Cu2InAlS4 (space group I-4) by HSE06 -> calculated VBM–CBM gap 2.08 eV
TiTaSe4 (space group P2/m, No. 10) by r²SCAN+D4 -> calculated VBM–CBM gap 0.00 eV
Cu2SiSe3 (space group Cc) by HSE06 -> calculated VBM–CBM gap 1.40 eV
Lu17Al6WO36 (space group P1, No. 1) by PBE0 -> calculated VBM–CBM gap 3.40 eV
NaAlSe2 (space group I4/mcm, No. 140) by HSE06 -> calculated VBM–CBM gap 3.31 eV
Cd2ZnTe2Se (space group Imm2, No. 44) by HSE06 -> calculated VBM–CBM gap 1.39 eV
MgZnS2 (space group Pna2_1, No. 33) by DD-r²SCANH with spin-orbit coupling -> calculated VBM–CBM gap 4.89 eV
Rb18La5TiSb12O36 (space group Cm, No. 8) by HSE06 -> calculated VBM–CBM gap 1.69 eV
beta1-K2ThF6 by HSE06 -> calculated VBM–CBM gap 8.99 eV
CuGaTeS (space group Cc) by r²SCANh -> calculated VBM–CBM gap 1.60 eV
Cr16Ta15VO88 (space group R3m, No. 160) by HSE06 -> calculated VBM–CBM gap 2.99 eV
Gd4SiI5 (space group C2/m, No. 12) by HSE06 -> calculated VBM–CBM gap 0.00 eV
As2O3 (space group P2_1, No. 4) by DD-r²SCANH with spin-orbit coupling -> calculated VBM–CBM gap 5.74 eV [measured: As2O3 (phase not stated): band gap 4.0 eV]
Cd2OTe (space group I-42d, No. 122), start: HSE06 by GW (G0W0 from HSE06) -> calculated VBM–CBM gap 0.79 eV
Ag4CdGe2S7 (space group Cc) by HSE06 -> calculated VBM–CBM gap 1.87 eV
Sc8C3N (space group R-3m, No. 166) by r²SCAN+rVV10 -> calculated VBM–CBM gap 0.00 eV